Simulation summary

According to hybrid DFT (HSE06), an O vacancy in amorphous InGaZnO4 (cooled at 270 K/ps) (mean over 3 sites with 2 In + 1 Ga + 1 Zn around the O site) (remark: a learned potential made the glass; probably too shallow; leaves out levels buried in the valence band; some of its traps are shallow in r2SCAN, and may ionise in a larger cell) has an occupied defect-state KS energy minus CBM energy, charge 0 of -1.14 eV.